| crystal | case | functional | remark | ¹¹⁵In NMR quadrupolar coupling parameter C_Q [MHz] |
|---|---|---|---|---|
| amorphous-phase InGaZnO4 | In atom (bonded to 6 O; 2.83 Å from the defect) at interstitial H (charge -1; as a hydroxyl; nearest metals Ga at 2.4 Å, Zn at 2.6 Å, In at 2.8 Å, Ga at 3.1 Å and Zn at 3.3 Å) | LAK on r²SCAN geometries | such values missed their lab check, which had only other elements; a learned potential made the glass; metals trap two of the electrons, and in HSE06 such forms are almost never as stable as charge +1; includes a lasting rearrangement of the glass | -289 |